First-principles data

| Formula | Symmetry | System | Functional | Remark | Result | experiment |
|---|---|---|---|---|---|---|
| Zr6CoAlSb | P-62m | - | MACE-MPA-0 (machine-learned potential) | doubtful: it relaxed to a cell whose proportions differ from the given one's by over 8% | formation energy -0.46 eV/atom | - |
| BaNi2As2(0 0 1) surface | C2/m | 3.9 Å film | PET-OMat-S (machine-learned potential) | - | surface energy 0.55 J/m2 | - |
| ScAl2P3 | P-6m2 | - | PET-MAD-S 1.6 (machine-learned potential) | - | formation energy -0.77 eV/atom | - |
| pyrite-type IrO2 | - | P_O, 12.5% P | r2SCAN | doubtful | mean distance from the doped site to its 3 nearest neighbours 1.989 Å | - |
| beta-Si3N4 | P63/m | Se_N (site 2 of 2), 1 in 16 | PBE | - | substitution energy 6.73 eV | - |
| La4S5O | Cm | - | MACE-MPA-0 (machine-learned potential) | - | volume 25.8 Å³/atom | - |
| Zr2NbMoN4 | Pmm2 | neutral Nb vacancy, 32-atom cell, from the pure elements | PBE | doubtful: it includes the strain energy of another functional's geometry | formation energy 0.56 eV | - |
| La2O3 | C2/m | neutral La_i, under -2.4% of biaxial strain in the (10-10) plane, 30-atom cell | LDA | - | largest shift of a host atom 0.229 Å | - |
| MgO | - | (0001) film, about 11 Å thick, with Ni for the outermost Mg | MS2 | - | density of states within about 0.2 eV of the Fermi level 0.295 states/eV per atom; spin polarisation near the Fermi level -99.99 %; largest spin moment on one atom 1.633 μB | - |
| cuprite Cu2O | - | neutral V_Cu, 24-atom cell | PBE | - | mean outward shift of the defect site's first shell of neighbours -0.081 Å; largest shift of a host atom 0.081 Å | - |
| TaNb3C2N2 | Pm | - | r2SCAN | doubtful: it includes the strain energy of another functional's geometry | formation energy -0.85 eV/atom | - |
| Al3NP2 | P3m1 | - | HSE06 | - | calculated smallest direct gap 0.845 eV | - |
| L12 Fe3Ge(1 1 1) surface | - | 8.3 Å film | PBEsol | - | density of states within about 0.2 eV of the Fermi level 0.656 states/eV per atom; spin polarisation near the Fermi level -55.20 %; largest spin moment on one atom 2.319 μB | - |
| omega-Zr(0001) surface | - | 8.4 Å film | PET-MAD-S 1.6 (machine-learned potential) | - | surface energy 2.25 J/m2 | Zr (α (hcp), P63/mmc): mean surface energy = 1.9 J/m² |
| corundum-type In2O3(0001) surface | - | 9.8 Å film | r2SCAN | - | surface energy 1.36 J/m2 | - |
| ordered Mg0.5Zn0.5Se | P3m1 | - | PET-OMAD-S (machine-learned potential) | - | lowest optical phonon at the zone centre (negative if imaginary) 47.36 cm⁻¹ | - |